crystal	space group	case	functional	remark	result	experiment
V2GaC	P63/mmc	-	r2SCAN+rVV10	-	volume 12 Å³/atom	-
Co2Ag2Cu3	I4mm	-	EAM (force field)	-	lowest optical phonon at the zone centre (negative if imaginary) 60.25 cm⁻¹	-
TaRe2S3Se3	Cm	-	rev-vdW-DF2	-	volume 19 Å³/atom	-
GaNi2Co	No. 123	-	LDA	-	density of states within about 0.2 eV of the Fermi level 1.143 states/eV per atom; mean Fermi velocity 2.135 10⁵ m/s; spin polarisation near the Fermi level -49.76 %; shear modulus (Hill average) 81.71 GPa; Young's modulus (Hill average) 218.7 GPa; elastic constant C11 264.3 GPa	-
LaY2RhPd2Al3	Amm2	-	r2SCAN	-	lattice constant a 4.099 Å; lattice constant b 12.35 Å; lattice constant c 7.242 Å; density 6.461 g/cm³; mean distance to the nearest neighbour 2.759 Å; shortest distance from La to its first shell of neighbours 3.000 Å	-
PbO2	Fm-3m	-	LDA	-	density of states within about 0.2 eV of the Fermi level 0.277 states/eV per atom; mean Fermi velocity 2.177 10⁵ m/s	-
Rh2FeS4	No. 2	-1% uniaxial strain along [001]	HISS	doubtful: the result may owe much to the strain of another method's geometry	largest spin moment on one atom 1.737 μB	-
AlNiIrMn	No. 47	-	HSE06	doubtful: it relaxed to a cell whose proportions differ from the given one's by over 8%	magnetic moment 1.3 μB/atom	-
SC16 GaAs	Pa-3	+0.8% biaxial strain in the (001) plane	GFN1-xTB (tight binding)	-	energy relative to the unstrained cell 0.986 meV/atom; mean in-plane stress, positive in tension 0.871 GPa	-
IrRu7	Fm-3m	-	MACE-MPA-0 (machine-learned potential)	-	bulk modulus 341 GPa	-
C6H5IN2	P-1	-	r2SCAN+D3(BJ)	doubtful	hole mass (harmonic mean over directions) 3.460 m_e	-
Pt2Mg4YSr	No. 38	+1% uniaxial strain along [100]	HSE03	-	calculated band gap 0.0 eV	-
AgCd2GaTe4	I-42m	-	MACE-MPA-0 (machine-learned potential)	-	volume 34 Å³/atom	-
SnSe	-	sheet, +6% biaxial strain in its plane	LDA	-	electron affinity 4.0 eV	-
Mg2PbZn2Te5	I-4m2	on the lattice of Mg2CdZn2Te5	r2SCAN	-	hole mass (harmonic mean over directions) 0.869 m_e	-
Ni3Te4	No. 166	at 15 GPa	HISS	-	calculated band gap 0.0 eV	-
CuAg3Zn2Si2S8	P1	-2% uniaxial strain along [010]	MACE-MPA-0+D3(BJ) (machine-learned potential)	-	volume 20 Å³/atom	-
Ag8Hf	No. 139	-	PBEsol	-	lowest optical phonon at the zone centre (negative if imaginary) 87.05 cm⁻¹	-
PtSn3S6Se2	No. 156	-	rev-vdW-DF2	-	volume 23 Å³/atom	-
InCr2C	No. 160	-	MACE-MPA-0 (machine-learned potential)	-	lowest optical phonon at the zone centre (negative if imaginary) 70.98 cm⁻¹	-
ZnMgPI	No. 25	-	r2SCAN	doubtful	hole mass (harmonic mean over directions) 0.679 m_e	-
Mg2RuIn	P63/mmc	-	WC	doubtful: it includes the strain energy of another functional's geometry	formation energy 0.0 eV/atom	-
NiMnGe	No. 194	spins up-up-down-down	PBEsol	-	magnetic moment 0.0 μB/atom	-
Sn2InAu2Ag	No. 115	-	WC	-	calculated band gap 0.0 eV	-
GaIn4As5	No. 82	-	PET-OMat-S (machine-learned potential)	-	lowest optical phonon at the zone centre (negative if imaginary) 61.14 cm⁻¹	-
TaLa2LiO6	No. 14	-	r2SCAN+D3(BJ)-ATM	-	static dielectric constant 29	-
Pt	-	-	r2SCAN	-	bulk modulus 265 GPa	bulk modulus = 278.3 GPa (300 K)
W3V	No. 71	-0.8% biaxial strain in the (010) plane	r2SCAN	-	longest distance from V to its first shell of neighbours 2.717 Å; strain normal to the (010) plane 0.743 %	-
Sn4SiCGe4	No. 1	+1% biaxial strain in the (001) plane	PET-OMAD-S (machine-learned potential)	-	volume 24 Å³/atom	-
PtBaSi	No. 198	-	PBEsol	-	density of states within about 0.4 eV of the Fermi level 0.296 states/eV per atom	-
Au5NiBi	P4/mmm	-	r2SCAN	-	formation energy 0.1 eV/atom	-
PtSn2NbSe8	No. 10	-	r2SCAN+D3(BJ)	-	calculated band gap 0.0 eV	-